Calculated properties

formula	symmetry	theory	largest lasting moment of a d shell in the paramagnet [μB]	largest instantaneous moment of a d shell [μB]	mass enhancement of the quasiparticles
Co₅MoWTi	Amm2, no. 38	PBEsol+DMFT	0.341	1.753	1.456